Computed values

DD-PBE0 on HSE06 geometries gives a phosphorus monovacancy complexed with a hydrogen interstitial defect in zincblende GaP (F-43m) (charge -1, spin 1/2, about Cs symmetry, nucleus: H with 1 Ga at 1.59 Å, part of the defect, 2.29 Å from the atom with the most spin) a ¹H isotropic hyperfine coupling constant of -15.5 MHz, a T(¹H) (A∥ = A_iso + 2T) of 7.74 MHz and an atomic spin population (Voronoi partitioning) of 0.084 electrons. DD-PBE0 on HSE06 geometries gives a magnesium substitutional on titanium complexed with a hydrogen interstitial defect in antiferrodistortive TiSrO3 (charge 0, spin 1/2, about C1 symmetry, nucleus: H with 1 O at 0.97 Å, 1 Mg at 2.00 Å and 2 Sr at 2.43 to 2.44 Å, part of the defect, 2.69 Å from the atom with the most spin) (remark: this charge is never the stable one; some of the distortion may be the host's own) a ¹H isotropic hyperfine coupling constant of 0.15 MHz, a T(¹H) (A∥ = A_iso + 2T) of 2.60 MHz and an atomic spin population (Voronoi partitioning) of -0.001 electrons.